First-principles data

At the ωB97X-D3(BJ) level, gaseous Zr(OMe)⁻ (triplet, anion of: methoxozirconium) shows a Zr-O distance of 1.958 Å.
According to B3LYP-D4/C-PCM, the Zr(OH)3-OZr(OH)3 cluster model of ZrO2 at the first transition state of zirconium–oxygen bond scission by H2PO4⁻ in water (3 further explicit waters, etchant at 1 mol/L, a path on which the metal first binds the new group; at this point: Zr-O forms) has a Zr-O distance (bond to the leaving group) of 1.984 Å, a magnitude of the imaginary frequency of 70 cm-1, a Zr-O distance (forming bond) of 3.164 Å and an angle between the forming bond and the bond to the leaving group of 70 degrees.
According to B3LYP-D4/C-PCM, the first intermediate (INT1) of the Zr(OH)2F-OZr(OH)3 + HF2⁻ reaction in water (Zr–O bond cleavage, cluster model of ZrO2) (3 further explicit waters, etchant at 1 mol/L, a path on which the metal first binds the new group; at this point: with the bond whole and a new group other than water on the metal) has a Zr-O distance (bond to the leaving group) of 2.167 Å.
At the B3LYP-D4/C-PCM level, the transition state in the aqueous cleavage of the Zr-O bond of Zr(OH)2F-OZr(OH)3 (a cluster model of ZrO2) by water (3 further explicit waters, in pure water, hydrolysis; at this point: Zr-O breaks) shows a Zr-O distance (bond to the leaving group) of 3.194 Å and a magnitude of the imaginary frequency of 65 cm-1.
According to ωB97X-D3(BJ), the gas-phase reaction ZrF4 + CH3OH → Zr(CH3O)F3 + HF has a Zr-O distance (new bond in the first product) of 1.89 Å, a Zr-O Mayer bond order (new bond in the first product) of 0.96, a Hirshfeld charge on the Zr in the first product of 0.99 e, a H-F distance (new bond in the second product) of 0.93 Å and a H-F Mayer bond order (new bond in the second product) of 0.97.
According to ωB97X-D3(BJ), gaseous Zr(OMe)2 (name: dimethoxozirconium) (remark: a ground state's spin is unsure) has a Zr-O distance (center to ligand) of 1.904 Å and a O-Zr-O angle of 129 degrees.
According to B3LYP-D4/C-PCM, the Zr(OH)3-OZr(OH)3 cluster model of ZrO2 at the first transition state of zirconium–oxygen bond scission by HF2⁻ in water (3 further explicit waters, etchant at 1 mol/L, a path on which the metal first binds the new group; at this point: Zr-F forms) has a Zr-O distance (bond to the leaving group) of 1.950 Å, a magnitude of the imaginary frequency of 110 cm-1, a Zr-F distance (forming bond) of 2.939 Å and an angle between the forming bond and the bond to the leaving group of 83 degrees.
According to B3LYP-D4/C-PCM, the first intermediate in the aqueous cleavage of the Zr-O bond of Zr(OH)3-OZr(OH)3 (a cluster model of ZrO2) by H2PO4⁻ (3 further explicit waters, etchant at 1 mol/L, a path on which the metal first binds the new group; at this point: with the bond whole and a new group other than water on the metal) has a Zr-O distance (bond to the leaving group) of 2.001 Å.
At the B3LYP-D4/C-PCM level, the second transition state in the aqueous cleavage of the Zr-O bond of Zr(OH)3-OZr(OH)3 (a cluster model of ZrO2) by two HF (3 further explicit waters, etchant at 1 mol/L, its parts already together, a path on which the metal first binds the new group; at this point: Zr-F forms and 2 H transfers) shows a Zr-O distance (bond to the leaving group) of 2.179 Å, a magnitude of the imaginary frequency of 71 cm-1, a Zr-F distance (forming bond) of 3.178 Å and an angle between the forming bond and the bond to the leaving group of 73 degrees.
According to B3LYP-D4/C-PCM, the second transition state (TS2) in the mechanism by which HF cleaves the Zr–O bond of Zr(OH)2F-OZr(OH)3 (a cluster representing ZrO2) in water (3 further explicit waters, etchant at 1 mol/L, a path on which the metal first binds the new group; at this point: Zr-O breaks) has a Zr-O distance (bond to the leaving group) of 3.067 Å and a magnitude of the imaginary frequency of 37 cm-1.
At the B3LYP-D4/C-PCM level, the intermediate that forms as HF cleaves the Zr–O bond of an aqueous ZrF3-OZr(OH)3 cluster representing ZrO2 (3 further explicit waters, etchant at 1 mol/L, a path on which the metal first binds the new group; at this point: with the bond whole and a new group other than water on the metal) shows a Zr-O distance (bond to the leaving group) of 2.161 Å.
According to B3LYP-D4/C-PCM, the third intermediate in the aqueous cleavage of the Zr-O bond of Zr(OH)3-OZr(OH)3 (a cluster model of ZrO2) by HF2⁻ (3 further explicit waters, etchant at 1 mol/L, a path on which the metal first binds the new group; at this point: with the bond whole and a new group other than water on the metal) has a Zr-O distance (bond to the leaving group) of 2.148 Å.
At the ωB97X-D3(BJ) level, gaseous ZrOI (name: iodooxozirconium) shows a Zr-O distance of 1.719 Å, a Zr-I distance of 2.691 Å and a I-Zr-O angle of 113 degrees.
At the ωB97X-D3(BJ) level, gaseous Zr(OMe) (name: methoxozirconium) shows a Zr-O distance of 1.859 Å.
According to B3LYP-D4/C-PCM, the second intermediate in the aqueous cleavage of the Zr-O bond of Zr(OH)3-OZr(OH)3 (a cluster model of ZrO2) by HF2⁻ with NH4⁺ (3 further explicit waters, etchant at 1 mol/L, its parts already together, a path on which the metal first binds the new group; at this point: with the bond whole and a new group other than water on the metal) has a Zr-O distance (bond to the leaving group) of 2.154 Å, a Zr-F distance (new bond) of 2.002 Å and an angle between the new bond and the bond to the leaving group of 93 degrees.
At the B3LYP-D4/C-PCM level, the second transition state in the aqueous cleavage of the Zr-O bond of Zr(OH)3-OSi(OH)3 (a cluster model of a silicate of Zr) by H3PO4 (3 further explicit waters, etchant at 1 mol/L, a path on which the metal first binds the new group; at this point: 2 H transfers) shows a Zr-O distance (bond to the leaving group) of 2.238 Å and a magnitude of the imaginary frequency of 687 cm-1.
According to ωB97X-D3(BJ), gaseous Zr(OH)2⁻ (doublet, anion of: dihydroxozirconium) has a Zr-O distance (center to ligand) of 1.985 Å and a O-Zr-O angle of 179 degrees.
At the ωB97X-D3(BJ) level, gaseous Zr(OiPr)⁺ (triplet, cation of: isopropoxozirconium) shows a Zr-O distance of 1.809 Å.
According to ωB97X-D3(BJ), gaseous Zr(OH) (name: hydroxozirconium) has a Zr-O distance of 1.870 Å.
According to B3LYP-D4/C-PCM, the first transition state (TS1) in the aqueous reaction of F⁻ with Zr(OH)2F-OZr(OH)3 (ZrO2 model cluster, Zr-O scission) (3 further explicit waters, etchant at 1 mol/L, a path on which the metal first binds the new group; at this point: Zr-F forms and H transfer) has a Zr-O distance (bond to the leaving group) of 2.070 Å, a magnitude of the imaginary frequency of 120 cm-1, a Zr-F distance (forming bond) of 3.026 Å and an angle between the forming bond and the bond to the leaving group of 51 degrees.
At the B3LYP-D4/C-PCM level, the second transition state (TS2) in the mechanism by which NH3 cleaves the Zr–O bond of Zr(OH)3-OZr(OH)3 (a cluster representing ZrO2) in water (3 further explicit waters, etchant at 1 mol/L, a path on which the metal first binds the new group; at this point: Zr-O breaks) shows a Zr-O distance (bond to the leaving group) of 3.139 Å and a magnitude of the imaginary frequency of 95 cm-1.
At the B3LYP-D4/C-PCM level, the intermediate that forms as HCl cleaves the Zr–O bond of an aqueous Zr(OH)3-OZr(OH)3 cluster representing ZrO2 (3 further explicit waters, etchant at 1 mol/L, its parts already together, a path on which the metal first binds the new group; at this point: with the bond whole and a new group other than water on the metal) shows a Zr-O distance (bond to the leaving group) of 2.172 Å, a Zr-Cl distance (new bond) of 2.599 Å and an angle between the new bond and the bond to the leaving group of 81 degrees.
At the B3LYP-D4/C-PCM level, the third saddle point along the reaction coordinate for Zr–O cleavage by H2PO4⁻ in water (ZrO2 modeled as a Zr(OH)3-OZr(OH)3 cluster) (3 further explicit waters, etchant at 1 mol/L, a path on which the metal first binds the new group; at this point: Zr-O forms) shows a Zr-O distance (bond to the leaving group) of 2.174 Å, a magnitude of the imaginary frequency of 79 cm-1, a Zr-O distance (forming bond) of 3.101 Å and an angle between the forming bond and the bond to the leaving group of 82 degrees.
According to B3LYP-D4/C-PCM, the second intermediate in the aqueous cleavage of the Zr-O bond of Zr(OH)3-OZr(OH)3 (a cluster model of ZrO2) by HO2⁻ (keeping its O-O bond) (3 further explicit waters, etchant at 1 mol/L, a path on which the metal first binds the new group; at this point: with the bond whole and a new group other than water on the metal) has a Zr-O distance (bond to the leaving group) of 2.051 Å.
At the ωB97X-D3(BJ) level, gaseous Zr(OtBu)⁺ (triplet, cation of: (tert-butoxo)zirconium) shows a Zr-O distance of 1.807 Å.
At the B3LYP-D4/C-PCM level, the second intermediate in the cleavage of the Zr–O bond of the ZrO2 cluster model Zr(OH)2F-OZr(OH)3 by HF2⁻ in aqueous solution (3 further explicit waters, etchant at 1 mol/L, a path on which the metal first binds the new group; at this point: with the bond whole and a new group other than water on the metal) shows a Zr-O distance (bond to the leaving group) of 2.180 Å.
At the PBE0-D3(BJ) level, gaseous Zr(OH)2 (remark: a ground state's spin is unsure) shows a Zr-O distance (centre to ligand) of 1.912 Å, an intrinsic atomic orbital charge on the central Zr of 0.76 e and a Bader charge on the central Zr of 1.39 e.
At the ωB97X-D3(BJ) level, gaseous Zr(OH)⁺ (triplet, cation of: hydroxozirconium) shows a Zr-O distance of 1.831 Å.